When the antipolar Pbca phase of ZrO2 with 6.25% of the cations replaced by La, another 3.12% by Si and 1.56% of the O atoms removed for charge compensation (fully relaxed, single Zr29La2SiO63 SQS) is calculated with HSE06 on r²SCAN+rVV10 geometries (remark: not checked against measurements), the energy relative to the polar orthorhombic Pca2_1 phase is 4.1 meV per formula unit.

When N on O's site in InGaZnO4 in P2/m (Ga and Zn ordered in rows, charge +1, spin 1, on the O site with 2 Ga and 2 Zn at a mean 1.99 Å, about Cs symmetry, nucleus: In with 6 O at 2.15 to 2.25 Å, 3.12 Å from the atom with the most spin) is calculated with HSE06 hybrid DFT (remark: this charge is never the stable one; the isotropic part lacks core polarization), the ¹¹⁵In isotropic hyperfine constant is -23.5 MHz and the b(¹¹⁵In) (A∥ = a + 2b) is -0.16 MHz.

We ran one-shot HSE06 on r²SCAN+rVV10 orbitals and geometries on an unsupported 6-cation-layer (100) slab cleaved from ferroelectric o-Hf0.5Zr0.5O2 (Pca21) (polar c axis, alternating Hf and Zr planes, relaxed in-plane lattice parameters, as-cut areas used, clean surfaces labeled by the as-cut polarization) (remark: not checked against measurements) and found that its relative energy of the parent bulk polymorph, referenced to bulk monoclinic P21/c is 66.1 meV per cation.

We ran ωB97M-V/C-PCM//B3LYP-D4 on Sc–O bond cleavage in ScF2(H2O)-OSc(OH)2(H2O) (a cluster model of Sc2O3) by HF in aqueous solution (extra explicit waters: 3, etchant: 1 M, path: new group binds to the metal first) (remark: this method missed its lab check; the change with temperature is unreliable; rough, as its top isn't a saddle; the metal has fewer neighbors than in many solids, so may react far more easily than its film; the metal may hold too few waters; ωB97M-V's barriers on metals are below measured ones; forms with a further bridge, which can be much lower, were left out) and found that its log10 k (Eyring, per bond, k in s⁻¹, 80 °C, 1 M etchant) is 3.2.

We ran HSE06-D3//r²SCAN+rVV10 on AlMe2Cl adsorbed on GaN(0001), with NH2 on three in four of the top Ga atoms and NH3 on the rest (0.95 intact molecules per nm²) (remark: not checked against measurements; the slab has an unscreened polarization field) and found that its adsorption energy referenced to half a gas-phase [AlMe2Cl]2 molecule is -0.75 eV.

When Mg on Al's site in wurtzite AlN in P63mc (in its lowest form at each charge) is calculated with HSE06 hybrid DFT (remark: not checked against measurements), the hydrostatic strain-induced shift in formation energy for charge state q = 0 at ΔV/V = -1.5% is 106 meV, the hydrostatic strain-induced shift in formation energy for charge state q = 0 at ΔV/V = +1.5% is -107 meV, the change in defect formation energy at -2% biaxial strain in the (001) plane for charge state 0 is 344 meV, the change in defect formation energy at +2% biaxial strain in the (001) plane for charge state 0 is -355 meV, the ΔE^f (q = 0, σ ∥ [100], ε = -1%) is 61 meV and the ΔE^f (q = 0, σ ∥ [100], ε = +1%) is -64 meV.

We ran r²SCAN + T-matrix and Boltzmann transport on an antimony substitutional on indium (Sb(In)) in zinc-blende InP (with 1 × 10²⁰ cm⁻³ of charge-neutral defects) (remark: this method missed its lab check) and found that its κ_lat at room temperature with the defects modeled as pure mass disorder is 63.1 W/(m·K) and its lattice thermal conductivity at room temperature with defect scattering from force-constant changes only is 17.2 W/(m·K).

When a full inhibitor layer of (tert-butyl)(dimethylamino)dimethylsilane (bound by SiMe2(tBu)(NMe2) + H* → SiC6H15* + C2H7N) on methylated amorphous SiO2 (a model of SiOCH), with 2.8 Si-CH3 and 1.4 OH per nm² (1.45 nm² cell, 0.7 molecules per nm²) is calculated with r²SCAN+rVV10 (remark: one more molecule would fit; one patch of a glass that a learned potential made; the slab may have a lower form), the slab HOMO energy vs. vacuum is -6.31 eV and the conduction band minimum of the slab relative to vacuum is -1.22 eV.

When the Σ19 (116)[1-10] symmetric tilt grain boundary in bcc W is calculated with r2SCAN meta-GGA, the r_max of interstitial sites (site centre to nearest nucleus) is 2.26 angstrom.

We ran r²SCAN+rVV10 with HSE06 band edges on a titanium substitutional on zinc (Ti(Zn)) in sphalerite ZnTe (remark: a charge may not be stable; this method missed its lab check) and found that its max. stable charge state q is 2 e and its lowest stable charge state is -1 e.

When the reaction Ru(chd)(CO)3 → Ru(chd)(CO)2* + CO* (Ru(chd)(CO)3 = tricarbonyl(1,3-cyclohexadiene)ruthenium) at a full inhibitor layer of butylphosphonic acid (bound by BuPO3H2 → PC4H10O3* + ½ H2; 5.6 per nm²), less one molecule per cell, on clean (100)-oriented TiN surface (1.78 nm² slab cell, gas phase at 10 Pa) is calculated with transition-state theory on rev-vdW-DF2//r²SCAN+rVV10 (remark: not checked against measurements; from a constrained structure, not a true saddle; the final products' energy is unknown; with estimated vibrations), the log10 of the net turnover frequency in s⁻¹ at 150 °C, neglecting competing reactions is -54.4, the log10 of the net turnover frequency in s⁻¹ at 250 °C, neglecting competing reactions is -44.5 and the log10 of the net turnover frequency in s⁻¹ at 350 °C, neglecting competing reactions is -37.8.

We ran rev-vdW-DF2 on N2 adsorbed on Si-terminated MnP-type RhSi(011) (axes b < a < c) (remark: this method missed its lab check on binding energies) and found that its G_ads (harmonic), 10 Pa, 200 °C is 0.76 eV, its G_ads (harmonic), 10 Pa, 300 °C is 0.92 eV and its G_ads (harmonic), 10 Pa, 400 °C is 1.09 eV.

When an O atom (bonded to 2 In and 1 Ga; to 3 In and 1 Ga without the defect; 2.60 Å from the defect) at interstitial H (charge +1; as a hydroxyl; nearest metals Ga at 2.3 Å, In at 2.6 Å, In at 2.8 Å, In at 3.0 Å and In at 3.0 Å) in In-Ga-O in the amorphous phase (In:Ga at. ratio 3:1) is calculated with r2SCAN meta-GGA (remark: such values missed their lab check; a learned potential made the glass), the C_Q(¹⁷O) is 5.95 MHz and the EFG asymmetry parameter η is 0.46.

When Y-doped monoclinic Hf0.5Zr0.5O2 (P21/c) with Y on 6.25% of cation sites and charge-compensating vacancies on 1.56% of O sites (on a (111) polar-phase template at 0% epitaxial strain, in its own energetically favored orientation, one Hf15Zr15Y2O63 quasirandom configuration) is calculated with r²SCAN+rVV10 (remark: the monoclinic phase is strongly distorted), the mean Born dynamical charge of Y is 3.95 e, the mean Born dynamical charge of Hf is 5.19 e, the mean Born dynamical charge of Zr is 5.28 e and the mean Born dynamical charge of O is -2.62 e.

When interstitial Ag in cubic Y2O3 in Ia-3 is calculated with r2SCAN meta-GGA (remark: the spin is unsure; a lower state may be missing), the number of unpaired electrons in the +3 charge state is 2, the number of unpaired electrons in the +2 charge state is 1, the number of unpaired electrons in the +1 charge state is 0.0, the μ_Ag in the PAW sphere at defect charge state q = +3 is 0.50 Bohr magnetons and the μ_Ag in the PAW sphere at defect charge state q = +2 is 0.30 Bohr magnetons.

When the gas-phase dissociative ionization e⁻ + HNsBu2 → CH3CH2CH(CH3)NHC(CH3)CH2CH3 + H⁺ + 2 e⁻ (parent molecule: di-sec-butylamine) is calculated with B2GP-PLYP-D3(BJ)//ωB97X-D3(BJ) (remark: this method's mean absolute error is over its lab check's limit), the thermodynamic threshold energy at 0 K is 17.30 eV.